First-principles data

- alpha-gallium nitride, As_N–Sc_Ga center, charge +2, spin 1, about Cs symmetry, nucleus: Ga with 4 N at 1.95 to 1.96 Å, 3.51 Å from the atom with the most spin: PBEsol on HSE06 geometries quadrupole coupling eQVzz/h of ⁶⁹Ga -2.25 MHz, net spin on the atom (in its Voronoi cell) 0.001 electrons